Calculated properties

## rhombohedral HfTi₂C₂ (hafnium titanium carbide) [R3̄m], (0001)-oriented surface
DFT-r2SCAN results
surface energy: 1.79 J/m2

## monoclinic Li₄B₄C₄H [Cm]
DFT-r2SCAN results
calculated E_g: 0.79 eV

## monoclinic Ba₃BeO₃(O₂) [P2₁]
a learned potential, on slabs that it relaxed and DFT didn't results
average surface energy of the equilibrium crystal shape from slabs relaxed with a machine-learned potential rather than DFT: 0.61 J/m2
Wulff area fraction of the main facet family from slabs relaxed with a machine-learning potential but not with DFT: 28 %
Wulff shape flatness (MLIP-relaxed slabs, no DFT relaxation): 1.36
elongation of the Wulff polyhedron based on surface slabs relaxed by a machine-learned force field instead of DFT: 1.41
sphericity of the equilibrium crystal shape from slabs relaxed with a machine-learning potential rather than DFT: 0.87

## ilmenite sodium bismuthate [R3̄]
DFT-r2SCAN results
mass density: 6.49 g/cc
cohesive energy per atom: 3.65 eV atom⁻¹
measured: density 6.5 g/cm³ (given as relative density)

## tetragonal GaSi₂C₄P [I4̄2m]
DFT-r2SCAN results
mass density: 4.06 g/cc
formation energy ΔE_cp relative to the most competing phases: 170 meV per atom
cohesive energy per atom: 5.86 eV atom⁻¹

## SnGe2S5 [P41212]
r²SCAN+rVV10 results
magnetic moment per atom: 0.00 μB/atom

## orthorhombic Mo₁₃C₁₀ (molybdenum carbide) [Immm], (001)-oriented surface
DFT-r2SCAN results
vacuum work function: 4.06 eV

## rock-salt thorium monoselenide
r²SCAN+rVV10 results
enthalpy of formation: -1.74 eV atom⁻¹

## HfH2S [Pmmn]
DFT-r2SCAN results
bulk modulus K: 131 GPa

## trigonal Cs₂BaSc₉Hf₆N₁₈ [P3̄1m]
DFT-r2SCAN results
magnetic moment per atom: 0.00 μB/atom

## Cu2ZnSiS4 [Pmn21]
DFT-HSE06 results
calculated E_g: 2.67 eV
measured: band gap 2.94 eV (orthorhombic, wurtzite-derived)

## Mo3Ge2Si4 [Immm]
DFT-r2SCAN results
magnetic moment per atom: 0.00 μB/atom

## MgNi3B2 [P6222], (10-10) surface
RPBE results
C adsorption energy (RPBE): 1.81 eV

## rhombohedral Tl₃Nb₂Se₄ (thallium niobium selenide) [R3̄m]
r²SCAN+rVV10 results
cell volume per atom: 25.0 A^3/atom

## Be2GaSi2N5 [P21], (10-1) surface
DFT-r2SCAN results
surface energy: 1.64 J/m2

## orthorhombic Sm₂ReBC [Pnma]
DFT-r2SCAN results
bulk modulus K: 98 GPa

## orthorhombic Mg₂Zr₅N₈ (magnesium zirconium nitride) [F222]
DFT-r2SCAN results
enthalpy of formation: -1.66 eV atom⁻¹

## tetragonal Ag₁₁Mo(PO₄)₄ [I4̄]
DFT-r2SCAN results
enthalpy of formation: -1.20 eV atom⁻¹

## trigonal Ho₁₄Si₄As₁₃ [P3̄m1]
DFT-r2SCAN results
modulus of rigidity (G): 58 GPa
Young's modulus: 141 GPa

## tetragonal AgBiCr₄O₁₄ (silver bismuth chromium oxide) [I4]
DFT-r2SCAN results
magnetic moment per atom: 0.00 μB/atom

## monoclinic Bi₅InO₆(NO₃)₄F₂ [P2]
optB86b-vdW results
cell volume per atom: 13.0 A^3/atom

## tetragonal Al₄SnTe₄ (aluminum tin telluride) [I4̄]
DFT-r2SCAN results
cell volume per atom: 31.6 A^3/atom

## triclinic Ta₄₈Ge₁₅Sb [P1]
DFT-r2SCAN results
modulus of rigidity (G): 81 GPa
Young's modulus: 215 GPa

## Pd15As2 [R-3]
DFT-r2SCAN results
cell volume per atom: 15.3 A^3/atom